| Crystal | Symmetry | Case | Method | Remark | Result |
|---|---|---|---|---|---|
| Ag2TcI6 | R-3 | sheet, 1 layer | vdW-DF3-opt1 | - | work function 5.50 eV |
| In4Pd5Hf | P4/mmm, No. 123 | neutral Pd vacancy defect (site 2 of 3), 40-atom cell, from the pure elements | r2SCAN | - | formation energy 1.61 eV |
| AgCuAl3 | I4mm | (110) surface, 4.0 Å film | r²SCAN+D4 | doubtful | density of states within about 0.2 eV of the Fermi level 0.419 states/eV per atom |
| Pb3Mg2S3Se2 | R3m, No. 160 | (11-20) facet, 4.0 Å film | HSE06 | - | electron affinity 2.64 eV |